First-principles data

crystal, symmetry, case, functional, remark, result
α-alumina, R-3c, "Ga–Cu complex (Ga_Al–Cu_i), charge 0, spin 1/2, about C3 symmetry, nucleus: Cu with 1 Ga at 2.10 Å, 6 O at 2.12 to 2.17 Å and 1 Al at 2.28 Å, part of the defect, 2.1 Å from the atom with the most spin", HSE06, not checked against measurements; this charge is never the stable one, nuclear quadrupole coupling constant e²qQ/h of ⁶³Cu -7.57 MHz; EFG asymmetry parameter η 0.00
wurtzite zinc oxide, P6_3mc, "Cu–Li complex (Cu_Zn–Li_Zn), charge 0, spin 1, about Cs symmetry, nucleus: Cu with 4 O at 1.85 to 1.92 Å, part of the defect and with the most spin", r2SCAN on HSE06 geometries, not checked against measurements, nuclear quadrupole coupling constant e²qQ/h of ⁶³Cu 42.7 MHz
hexagonal La2O3, P-3m1, "Cu on La's site, charge +2, spin 1, about C1 symmetry, nucleus: Cu with 4 O at 1.84 to 1.88 Å and 2 La at 3.21 to 3.22 Å, part of the defect, 3.66 Å from the atom with the most spin", r2SCAN on HSE06 geometries, "not checked against measurements; a lower, rearranged state exists", nuclear quadrupole coupling constant e²qQ/h of ⁶³Cu 58.3 MHz
monoclinic hafnium oxide, P2_1/c, "N–Cu complex (N_O–Cu_i), charge +1, spin 1/2, on the O site with 3 Hf at a mean 2.08 Å, about C1 symmetry, nucleus: Cu with 1 N at 1.90 Å, 3 O at 1.94 to 1.95 Å and 2 Hf at 2.52 to 2.54 Å, part of the defect and with the most spin", r2SCAN on HSE06 geometries, not checked against measurements, nuclear quadrupole coupling constant e²qQ/h of ⁶³Cu -4.83 MHz